Computed values

single Y atom adsorbed on Mo(110)
functional: r2SCAN+rVV10
adatom–Mo bond length (shortest) at the most stable site: 2.84 angstrom
had at the global-minimum site (zero at the clean surface's outermost atom): 2.33 angstrom
Bader charge at the most stable site: 1.22 e
magnitude of the adatom's Hirshfeld magnetic moment (spin only) at the lowest-energy site: 0.00 μB